Computed values

According to DFT (PBEsol), CaLaGaGe in Amm2 has a K_0 of 56 GPa. At the r2SCAN meta-GGA level, BeMg3S2Se2 in R3m (under biaxial strain of -2.25% in the (10-10) plane, other dimensions fixed) shows a harmonic mean of the directional hole effective masses of 0.633 m₀, a ΔE vs. the undeformed cell of 10.62 meV atom⁻¹ and a direction-averaged in-plane stress σ_ip (positive for tension) of -3.525 GPa. At the HSE06 hybrid DFT level, PtZr3S6Se2 in R-3m (+1.6% uniaxial strain along [0001], other dimensions held) shows an avg. NN distance r_NN of 2.505 Å, a shortest Se–neighbor distance in the first coordination shell of 2.683 Å and a longest Se–X distance (X = first-shell neighbor) of 2.683 Å. At the r2SCAN+rVV10 level, beta-Mn2V2O7 in C2/m shows a net spin moment of 0.91 μB/atom. According to PET-OMat-S (machine-learned potential), Cr8Al in I4/mmm (uniaxial strain ε = +1% along [001]) has an atomic volume of 11.9 A^3/atom. According to DFT-LDA, face-centered cubic nickel has a net spin moment of 0.58 μB/atom. In the lab, it shows a saturation moment per atom of 0.6 μB (bulk value). At the r2SCAN meta-GGA level, Ru3CoAgAl4 in Fmm2 (+3.6% biaxial strain in the (001) plane, other dimensions held) shows a net spin moment of 0.32 μB/atom. At the r2SCAN meta-GGA level, K2Cu3Br5 in C2/m shows a heat of formation of -1.05 eV/atom. At the PET-MAD-S 1.6 (machine-learned potential) level, Ru6Al5Sn in Cmmm shows a heat of formation of -0.60 eV/atom. At the DFT (PBEsol) level, MoRuCo in P2_1/m shows a ⟨d_NN⟩ (Ru site, 12-fold coordination) of 2.633 Å. According to MACE-MPA-0 (machine-learned potential), InBPAs in Pmn21 has a heat of formation of 0.06 eV/atom. At the DFT (PBEsol) level, HfTa2Si2C5 in R3m (remark: doubtful: the average over energy may be far from the value at the Fermi level itself, and can even change the other way) shows a DOS within ~0.2 eV of E_F of 0.319 states/eV per atom.